Simulation summary

## alpha-NiS (space group P63/mmc), (11-20) surface, 8.5 Å film
r2SCAN results
mean distance to the nearest neighbour: 2.241 Å
distance between the film's outermost nuclei: 6.926 Å
shortest distance between two atoms: 2.185 Å

## Bi₃SbSeTe₅ (space group Cm, No. 8), free-standing 2D crystal, 3-layer
HSE06 results
calculated smallest direct gap: 0.581 eV

## R8 Ge (space group R3̄, No. 148), substitutional B impurity (B_Ge) (site 2 of 2), on 1 of 32 sublattice sites
r²SCAN+SOC results
density of states within about 0.4 eV of the Fermi level: 0.105 states/eV per atom

## SiGe7 (space group P3m1), neutral Ge-on-Si antisite, 72-atom cell
PBEsol results
calculated gap between filled and empty levels: 0.000 eV

## FeCo₃Si₄ (space group R3, No. 146)
PBEsol results
remark: doubtful
density of states within about 0.4 eV of the Fermi level: 0.550 states/eV per atom
spin polarisation near the Fermi level: -24.90 %

## WMo₂CrN₄ (space group P3̄m1, No. 164), neutral N vacancy (V_N) (next to 3 Cr and 3 Mo), periodic cell with 32 atoms
PBE results
mean outward shift of the defect site's first shell of neighbours: 0.033 Å
largest shift of a host atom: 0.073 Å

## MgFeF4, (100) film, about 10 Å thick ({110} on the underlying tetragonal axes), with H for the outermost F
r2SCAN results
magnetic moment: 0.67 μB/atom

## ordered Sn₀.₃₇₅Si₀.₆₂₅ (space group P3m1, No. 156), Ga replacing Si (Ga_Si) (site 4 of 5), on 1 of 20 sublattice sites
LDA results
density of states within about 0.4 eV of the Fermi level: 0.182 states/eV per atom

## Mn (space group Fm3̄m, No. 225)
SCAN results
calculated band gap: 0.00 eV
measured: Mn (β, P4132): band gap = 0 eV (metallic, no gap)

## PbFBr (space group P4/nmm), sheet, 2 layers
HSE06@PBE results
ionization potential: 7.76 eV

## Ag₂InSn (space group P4/mmm, No. 123)
PBEsol results
formation energy: 0.03 eV/atom

## MgZnO2 (space group P-6m2), (11-20) surface, 5.3 Å film
HSE06@PBE results
ionization potential: 6.30 eV